DFT results

## amorphous HfO2 with 6.7 F per nm², reaction F* + HfCl4 → Cl* + HfFCl3, 1.19 nm² cell, gas at 10 Pa
transition-state theory on r²SCAN+rVV10 results
remark: this method missed its lab check on sticking probabilities; includes a rearrangement of the surface; one patch of a glass that a learned potential made; the product can fall back, so it assumes a further step that takes 1 s; the saddle may be that of another motion; the slab has a lower form
log10 of the net rate per site in s⁻¹ at 150 °C, ignoring competing reactions: -1.9
log10 of the net rate per site in s⁻¹ at 250 °C, ignoring competing reactions: 0.1
log10 of the net rate per site in s⁻¹ at 350 °C, ignoring competing reactions: 2.9
log10 of the net rate per site in s⁻¹ at 450 °C, ignoring competing reactions: 3.8

## pristine (100) surface of TiN, reaction MoCl5 → MoCl4* + Cl* at a full inhibitor layer of phenylphosphonic acid (bound by PhPO3H2 → PC6H6O3* + ½ H2; 4.5 per nm²), in-plane cell area 1.78 nm², pressure of the gas 10 Pa
transition-state theory on rev-vdW-DF2//r²SCAN+rVV10 results
remark: not checked against measurements; a product has no bond to the surface, and might desorb; each molecule is taken to wait as the bound ion; from a constrained structure, not a true saddle; the adsorbed precursor is ionized, so this holds only at about one per cell; the product can fall back, so it assumes a further step that takes 1 s; the top may be a constrained point on the way into the layer; with estimated vibrations
log10 of the net rate per site in s⁻¹ at 250 °C, ignoring competing reactions: -6.2
log10 of the net rate per site in s⁻¹ at 400 °C, ignoring competing reactions: -6.3
log10 of the net rate per site in s⁻¹ at 550 °C, ignoring competing reactions: -7.8

## α-cristobalite SiO2(101) with 4.9 single silanols per nm², reaction O-H* + HfCl4 → O-HfCl3* + HCl at a full inhibitor layer of (dimethylamino)trimethylsilane (bound by SiMe3(NMe2) + H* → SiC3H9* + C2H7N; 2.5 per nm²), less one molecule per cell,, 1.63 nm² cell, gas at 10 Pa
transition-state theory on ωB97M-V//r²SCAN+rVV10 results
remark: not checked against measurements; from a constrained structure, not a true saddle; with estimated vibrations
log10 of the net rate per site in s⁻¹ at 150 °C, ignoring competing reactions: 4.1
log10 of the net rate per site in s⁻¹ at 250 °C, ignoring competing reactions: 4.1
log10 of the net rate per site in s⁻¹ at 350 °C, ignoring competing reactions: 3.8